First-principles data

HISS gives a regular Si–Si bond near the relaxed Si0.25Ge0.75(001)/SiO2 interface (0.7 Å into the Si0.25Ge0.75 from interface 2, total charge 0, reaction: Si-Si + NH3 → Si-NH2 + H-Si) (remark: one path at one site in one model; an end point may not be fully relaxed; more than one step, with one saddle converged; not checked against measurements) an ETS − EFS of 2.38 eV.